Computed values

compound & symmetry & system & functional & E$_{strain}$ [meV per atom] & shear stress τ [GPa] \\
\hline
zincblende boron monophosphide & F$\bar{4}$3m & +4.5% shear strain between [001] and [110] & rSCAN & 14.63 & 8.946 \\